Compound & Case & Theory & Remark & Quadrupole coupling C_Q of ⁶⁷Zn [MHz] \\
\hline
amorphous InGaZnO4 of low density (5.53 g/cm³) & Zn atom (bonded to 4 O; 3.76 Å from the defect) at interstitial H (charge +1; as a hydroxyl; nearest metals Ga at 2.4 Å, In at 2.7 Å, Ga at 2.8 Å, Zn at 2.9 Å and In at 3.5 Å) & LAK on r2SCAN geometries & such values missed their lab check; a learned potential made the glass & -24.7 \\